Formula; Space group; System; Theory; Remark; Result
4H-carborundum; -; interstitial F complexed with a substitutional Mg impurity at the Si site, ground-state structure at each charge state q; HSEsol; not checked against measurements; "relaxation volume ΔV_rel of the 0 charge state 14.9 Å3; rate of change of formation energy with (001) in-plane biaxial tensile strain at charge 0 -322 meV/%; lowest slope of formation energy vs. tensile strain among defect orientations, uniaxial stress along [100], charge 0 -148 meV/%; strain derivative of the defect formation energy for uniaxial stress along [100] (tensile strain positive), charge state 0, maximum over defect orientations -115 meV/%"
bare (001)-oriented monoclinic WO₃ surface; -; ordered monolayer of the carboxylic acid C12H25NO2 (R-COOH → RCOO* + H*, R = 11-aminoundecyl, H* on a surface anion); optB88-vdW on rev-vdW-DF2 geometries; "not checked against measurements; a small difference, which magnifies errors; at one density or more, protons moved, so the layer isn't quite the equation's product"; ΔE per added molecule (1.84 → 3.69 molecules/nm², ΔE < 0 favorable) -2.9 eV
MFM capacitor at 0 V (ferroelectric: tetragonal P4mm BaTiO₃ (001), both electrodes: Pt (001)); -; 17 cation planes thick, ending in TiO2, fcc Pt strained to fit the film, abrupt single-domain model, with Nb in place of all the outermost cations at its top interface, polarized toward the top interface, reached by spontaneous reversal from the opposite polarity; r2SCAN+rVV10; "not checked against measurements; carriers spilled into the film in r2SCAN+rVV10, so barriers and fields reflect a pinned band edge, not the interface in the reference capacitor"; shift of the top interface's electron barrier from the stoichiometric interface's (with the stoichiometric capacitor polarized the opposite way) 0.39 eV
migration of the complex of substitutional Co and a vacancy on Al sites along the Σ3 (111) symmetric tilt grain boundary about [11̄0] in CsCl-structured RhAl; -; -; r²SCAN; not checked against measurements; "migration barrier along [11̄0] 2.21 eV; migration barrier along [112̄] 2.21 eV; excess migration barrier over bulk for the easiest direction -0.39 eV; migration barrier in the easiest direction minus the bulk's, plus the segregation energy -1.26 eV"
diamond cubic elemental silicon; Fd3̄m; substitutional Te atom complexed with a substitutional Te atom, charge +1, spin 1/2, about C3v symmetry, nucleus: Si with 4 Si at 2.35 to 2.36 Å, 5.73 Å from the atom with the most spin, mean of 6 alike; PBEsol on HSE06 geometries; "probably depends on the cell's size; the isotropic part lacks core polarization"; "Si-29 contact hyperfine constant -17.2 MHz; ²⁹Si anisotropic HFCC A_aniso (A∥ = A_iso + 2A_aniso) -0.24 MHz"
monoclinic HfO2; P21/c; In on Hf's site next to Si on Hf's site, charge 0, spin 1/2, about C1 symmetry, nucleus: In with 6 O at 2.09 to 2.32 Å, part of the defect, 2.95 Å from the atom with the most spin; PBEsol on HSE06 geometries; a lower, rearranged state exists; "C_Q(¹¹⁵In) 263 MHz; ∫(ρ↑ − ρ↓) dV over the atom's Voronoi cell 0.003 electrons"
zinc-blende GaAs; F-43m; Zr on Ga's site, charge 0, spin 1/2, about D2 symmetry, nucleus: Ga with 4 As at 2.45 Å, 8.03 Å from the atom with the most spin, mean of 4 alike; HSE06; the isotropic part lacks core polarization; "smallest-magnitude principal value of the ⁶⁹Ga hyperfine tensor 4.43 MHz; ⁶⁹Ga A-tensor eigenvalue of intermediate magnitude 4.49 MHz; gallium-69 hyperfine parameter along the principal axis of strongest coupling 4.99 MHz"
tetragonal (P42/nmc) ZrO2 with Sc on 6.25% of the cation sites and Cl on 3.12% of the anion sites; -; stress-free, one quasi-random Zr30Sc2O62Cl2 cell; LDA; "the same calculation in r2SCAN+rVV10 missed its lab check; the tetragonal cell is distorted, and is tetragonal only on average"; energy referenced to the polar Pca21 structure 23.5 meV per formula unit
pristine (11̄02) face of the α polymorph of Al₂O₃; -; ordered monolayer of the alcohol C10H5F17O (R-OH → RO* + H*, R = 1H,1H,2H,2H-perfluorodecyl, H* on a surface anion), molecular coverage 2.74 nm⁻², 2 per periodic cell; rev-vdW-DF2; "this kind of calculation missed its lab check; such changes were mostly too negative"; vacuum level shift ΔE_vac on coating, excluding band bending 0.29 eV
RuAl (CsCl-type) Σ9[11̄0](221) STGB with Co on Ru sites; -; solute coverage 1.25 atoms/nm²; r2SCAN + Landauer transport; "this method missed its lab check on pure metals' clean boundaries; what a magnetic solute adds depends strongly on the functional; may not be converged"; "spin-up resistance-area product 2.16 fΩ m²; spin-resolved specific resistance (spin down) 2.05 fΩ m²"
V_O + H near the interface of o-Hf₀.₅Zr₀.₅O₂(100) on amorphous SiO₂; -; distance from interface 1 into the amorphous SiO₂: 1.9 Å; HSE06; "one site in one model; the defect moves or rebonds away from this site; a nearby site is lower; a lower state of another sort isn't counted; the passivant doesn't stay bonded at the defect; not checked against measurements"; binding energy (positive if bound) relative to interstitial H 2.8 Å into the amorphous SiO2 (Fermi level at the VBM of orthorhombic Hf0.5Zr0.5O2) -0.43 eV
Ga-Zn-O in the amorphous phase (Ga:Zn at. ratio 5:1); -; "Ga atom (with a share of the trapped electrons; neighbours O at 1.86, 1.87 and 1.94 Å; nearest metal Ga at 2.41 Å; 3.94 Å from the defect) at interstitial H (charge -1; as a hydroxyl; nearest metals Ga at 2.4 Å, Ga at 2.5 Å, Ga at 2.6 Å, Ga at 3.1 Å and Ga at 3.2 Å)"; HSE06 on r2SCAN geometries; "such values missed their lab check; a learned potential made the glass; metals trap two of the electrons; includes a lasting rearrangement of the glass"; "C_Q(⁷¹Ga) -19.0 MHz; EFG asymmetry parameter η 0.32"